Simulation summary

When TaAlCa2O6 (space group R-3, No. 148) is calculated with r²SCAN, the ΔE_f is -3.35 eV/atom.